Computed values

Crystal  Space group  System  Theory  (PF/τ)_max (300 K) [×10¹⁰ W/(m K² s)]  (PF/τ)_max (600 K) [×10¹⁰ W/(m K² s)]  (PF/τ)_max (900 K) [×10¹⁰ W/(m K² s)]
ZrPbO4  #88  electrons in the conduction band  HSE06 + SOC  2.7  7.3  16